DFT results

Calculations on Pb2Ti6O (P-3m1) with DFT (r2SCAN) yield a log moment slope with log volume of 7.53 and a hydrostatic bulk modulus of 115 GPa.
Calculations on L10 RhV with DFT (r2SCAN) yield a shear modulus of 99.0 GPa, a Young's modulus of 263 GPa, a Poisson ratio of 0.33, a density of 9.53 g/cm³, a hydrostatic bulk modulus of 254 GPa and a universal anisotropy index of 1.1.
Calculations on Cr2TcAsO6 (P1) with r2SCAN+U yield a mean electron mass of 2.00 electron masses.
Calculations on KAuPuS3 (Cmcm) with r2SCAN+rVV10 yield an electrons per atom (filled shells, K 3p) of 6.0, a band centre from the valence band top (filled shells, K 3p) of -13.61 eV, an electrons per atom (filled shells, Au 5d) of 9.5, a band centre from the valence band top (filled shells, Au 5d) of -3.87 eV, an electrons per atom (filled shells, Pu 6d) of 2.5 and an electrons per atom (filled shells, Pu 5f) of 5.1.
Calculations on VMgF5 (P2_1/c) with r2SCAN+U yield a net moment of 0.29 μB per atom.
With DFT (r2SCAN), we obtain for Ce3Tl5 (Cmcm) a volume of 29.3 Å³ per atom.
Calculations on Y4Ni3C5 (C2/m) with DFT (r2SCAN) yield a nearest neighbours (C–C) of 1.35 Å, a nearest neighbours (Ni–C) of 1.83 Å and a nearest neighbours (Y–C) of 2.34 Å.
Calculations on CuZn5 (Amm2) with DFT (r2SCAN) yield an electrons per atom (filled shells, Cu 3d) of 9.8, a band centre from the Fermi level (filled shells, Cu 3d) of -3.44 eV, an electrons per atom (filled shells, Zn 3d) of 10 and a band centre from the Fermi level (filled shells, Zn 3d) of -8.03 eV.